Simulation summary

ordered Ga₀.₁₂₅Al₀.₈₇₅N in Cm, monoclinic, P on the N site, an ordered alloy, on the 2a site with 3 Al + 1 Ga neighbours at a mean 1.91 Å / r2SCAN meta-GGA / Bader charge of the P atom (defect charge +6): 2.04 e / Bader charge of the P atom (defect charge 0): -2.07 e
YAG (Y₃Al₅O₁₂), interstitial P atom / r2SCAN meta-GGA / Bader charge of the P atom (defect charge +5): 3.88 e / Bader charge of the P atom (defect charge +3): 2.33 e / Bader charge of the P atom (defect charge +1): 0.76 e / Bader charge of the P atom (defect charge -1): -0.74 e
trigonal LiNbO₃, P on the Nb site / r2SCAN meta-GGA (remark: this charge state isn't settled) / Bader charge of the P atom (defect charge -2): 2.45 e
ferroelectric orthorhombic ZrO₂, P on the O site, on the 4a site with 3 Zr + 1 O neighbours at a mean 2.23 Å / r2SCAN meta-GGA / Bader charge of the P atom (defect charge +5): 2.32 e / Bader charge of the P atom (defect charge +3): 1.10 e / Bader charge of the P atom (defect charge +1): -0.22 e / Bader charge of the P atom (defect charge -1): -1.32 e
2H-MoS₂ in P6₃/mmc, hexagonal, P on the Mo site / r²SCAN+rVV10 / Bader charge of the P atom (defect charge 0): 0.74 e / Bader charge of the P atom (defect charge -1): 0.73 e
trigonal YOF, interstitial P atom / r2SCAN meta-GGA (remark: this charge state isn't settled) / Bader charge of the P atom (defect charge +5): 3.87 e / Bader charge of the P atom (defect charge +3): 2.28 e / Bader charge of the P atom (defect charge +1): 0.92 e / Bader charge of the P atom (defect charge -1): -0.42 e / Bader charge of the P atom (defect charge -3): -1.74 e
ordered Hf₀.₅Zr₀.₅O₂ in P1̄, triclinic, P on the Hf site, an ordered alloy / r2SCAN meta-GGA / Bader charge of the P atom (defect charge +1): 3.85 e / Bader charge of the P atom (defect charge -1): 2.33 e
zincblende CdS, interstitial P atom / r2SCAN meta-GGA / Bader charge of the P atom (defect charge +3): 0.89 e / Bader charge of the P atom (defect charge +2): 0.63 e / Bader charge of the P atom (defect charge +1): 0.23 e / Bader charge of the P atom (defect charge 0): -0.05 e / Bader charge of the P atom (defect charge -1): -0.20 e
tetragonal SnO, interstitial P atom / r²SCAN+rVV10 / Bader charge of the P atom (defect charge -1): -1.09 e
WO3 in P21/c, P on W's site / r2SCAN meta-GGA / Bader charge of the P atom (defect charge +3): 3.93 e / Bader charge of the P atom (defect charge +2): 3.89 e / Bader charge of the P atom (defect charge -1): 3.90 e
cubic Sc2O3 in Ia-3, P on O's site / r2SCAN meta-GGA / Bader charge of the P atom (defect charge +5): 2.33 e / Bader charge of the P atom (defect charge +3): 0.95 e / Bader charge of the P atom (defect charge +1): -0.42 e / Bader charge of the P atom (defect charge -1): -1.50 e
GeAsSe in Pnna, orthorhombic, P on the Se site / r²SCAN+rVV10 / Bader charge of the P atom (defect charge +1): -0.21 e / Bader charge of the P atom (defect charge 0): -0.35 e / Bader charge of the P atom (defect charge -1): -0.57 e
Dy2O3 in Ia-3, P on O's site / r2SCAN meta-GGA / Bader charge of the P atom (defect charge +5): 2.31 e / Bader charge of the P atom (defect charge +1): -0.54 e / Bader charge of the P atom (defect charge -1): -1.65 e
h-BN, P on the B site / r²SCAN+rVV10 / Bader charge of the P atom (defect charge +2): 3.61 e / Bader charge of the P atom (defect charge +1): 2.81 e / Bader charge of the P atom (defect charge 0): 2.22 e
alpha-TeO₂ in P4₁2₁2, tetragonal, P on the Te site / r2SCAN meta-GGA / Bader charge of the P atom (defect charge +1): 3.88 e / Bader charge of the P atom (defect charge 0): 3.87 e / Bader charge of the P atom (defect charge -1): 3.86 e
AlSb in F-43m, P on Al's site / r²SCAN+rVV10 / Bader charge of the P atom (defect charge +2): -0.51 e / Bader charge of the P atom (defect charge +1): -0.42 e / Bader charge of the P atom (defect charge 0): -0.34 e / Bader charge of the P atom (defect charge -1): -0.49 e